| crystal | space group | case | functional | remark | result |
|---|---|---|---|---|---|
| Rh2CoAl | P3m1 | (11-20) surface, film thickness 5.4 Å | HSE06 hybrid DFT | - | N(E) within ~0.2 eV of E_F 0.335 states/eV per atom; spin polarisation in the vicinity of the Fermi level -25.14 %; max. atomic spin moment m_s 2.177 μB |
| Zr2Nb | P4/nmm | - | WC | - | N(E) within ~0.2 eV of E_F 1.474 states/eV per atom |
| TaMoSe4 | Pmma | two-dimensional structure, 4-layer slab | r2SCAN+D3(BJ) | - | N(E) within ~0.2 eV of E_F 0.529 states/eV per atom |
| vanadium dioxide(R) | - | (100) surface, film thickness 9.1 Å | r2SCAN meta-GGA | - | N(E) within ~0.2 eV of E_F 0.372 states/eV per atom; spin polarisation in the vicinity of the Fermi level 100 %; max. atomic spin moment m_s 1.455 μB |
| Nb5Au | Cmmm | (100) surface, film thickness 4.6 Å | vdW-DF3-opt1 | - | N(E) within ~0.2 eV of E_F 1.176 states/eV per atom |
| Mg8Bi | I4/mmm | (101) surface, 12.1 Å film | optB86b-vdW | - | N(E) within ~0.2 eV of E_F 0.494 states/eV per atom |
| HfTi3P2 | I4mm | (100) surface, film thickness 3.6 Å | r2SCAN meta-GGA | - | N(E) within ~0.2 eV of E_F 1.153 states/eV per atom |
| TaWN2 | P3m1 | - | HSE03 | - | N(E) within ~0.2 eV of E_F 0.494 states/eV per atom |
| CsK2Au2 | Cmc2_1 | (100) surface, film thickness 7.7 Å | r2SCAN meta-GGA | - | N(E) within ~0.2 eV of E_F 0.548 states/eV per atom |
| Ag2Cu3Al2 | C2/m | - | vdW-DF2 | - | N(E) within ~0.2 eV of E_F 0.263 states/eV per atom |
| WMoIrAg | Pmm2 | - | HSE06 hybrid DFT | - | N(E) within ~0.2 eV of E_F 0.597 states/eV per atom |
| Ti2TaZn6 | P6/mmm | - | r2SCAN meta-GGA | - | N(E) within ~0.2 eV of E_F 0.645 states/eV per atom |
| TiCuAl2 | R-3m | - | HISS | - | N(E) within ~0.2 eV of E_F 0.581 states/eV per atom |
| MgPd2 | Pnma | (001) surface, 12.2 Å film | DFT (PBEsol) | doubtful | N(E) within ~0.2 eV of E_F 0.553 states/eV per atom |
| NiBi2 | Pa-3 | (001) surface, film thickness 9.7 Å | HSE06 hybrid DFT | - | N(E) within ~0.2 eV of E_F 0.420 states/eV per atom |
| BaZn2Bi2 | P-3m1 | (10-11) surface, film thickness 7.2 Å | DFT (PBEsol) | - | N(E) within ~0.2 eV of E_F 0.056 states/eV per atom |
| ZrTa3Al2C2 | P3m1 | - | vdW-DF3-opt2 | - | N(E) within ~0.2 eV of E_F 0.347 states/eV per atom |
| PoSe3 | Im-3m | - | DFT (PBEsol) | - | N(E) within ~0.2 eV of E_F 0.565 states/eV per atom; average electron speed at the Fermi level 12.84 10⁵ m/s |
| TaNb4Mn5 | P4/mmm | - | r2SCAN meta-GGA | - | N(E) within ~0.2 eV of E_F 0.261 states/eV per atom |
| Ta3W3Mo | R3m | (11-20) surface, film thickness 4.5 Å | HSE06 hybrid DFT | - | N(E) within ~0.2 eV of E_F 0.869 states/eV per atom |
| Hf5CN4 | C2/m | (110) surface, film thickness 12.1 Å | r2SCAN+SOC | - | N(E) within ~0.2 eV of E_F 0.281 states/eV per atom |
| Ca3Mg2Al | - | (110) film, about 11 Å thick | r2SCAN meta-GGA | - | N(E) within ~0.2 eV of E_F 0.778 states/eV per atom |
| TmAg2In | Fm-3m | - | MS1 | - | N(E) within ~0.2 eV of E_F 2.319 states/eV per atom; average electron speed at the Fermi level 1.550 10⁵ m/s; spin polarisation in the vicinity of the Fermi level -82.62 %; max. atomic spin moment m_s 1.568 μB |
| ruthenium(IV) oxide | C2/m | - | HSE03 | - | N(E) within ~0.2 eV of E_F 0.358 states/eV per atom |
| YRhSb | F-43m | (110) surface, 9.1 Å film | r2SCAN meta-GGA | - | N(E) within ~0.2 eV of E_F 0.676 states/eV per atom |
| IrNi3Se8 | P-3m1 | sheet, 2 layers | HSE06+D3(BJ) | - | N(E) within ~0.2 eV of E_F 0.241 states/eV per atom |
| Fe2Co3Pt5 | P4/mmm | (110) surface, film thickness 3.8 Å | DFT (PBEsol) | - | N(E) within ~0.2 eV of E_F 1.161 states/eV per atom; spin polarisation in the vicinity of the Fermi level -64.56 %; max. atomic spin moment m_s 3.162 μB |
| Zr2Co2Sn | - | slab cut parallel to the (100) plane, approximately 11 Å thick, indexed in the ordered unit cell, with Ir on the outermost Co sites | r2SCAN meta-GGA | - | N(E) within ~0.2 eV of E_F 0.628 states/eV per atom |
| LaIn3Bi2 | C2/c | (001) surface, film thickness 13.8 Å | r2SCAN meta-GGA | doubtful | N(E) within ~0.2 eV of E_F 0.379 states/eV per atom |
| Co2Pd2Ni | I4mm | (110) surface, film thickness 3.7 Å | HSEsol | - | N(E) within ~0.2 eV of E_F 0.257 states/eV per atom; spin polarisation in the vicinity of the Fermi level -20.11 %; max. atomic spin moment m_s 2.284 μB |
| Hf3Pt2NiAl3 | P-62m | (10-10) surface, 12.2 Å film | optPBE-vdW | doubtful | N(E) within ~0.2 eV of E_F 0.580 states/eV per atom |
| TaPtS2Se2 | Cm | sheet, 2 layers | DFT-LDA | - | N(E) within ~0.2 eV of E_F 0.590 states/eV per atom |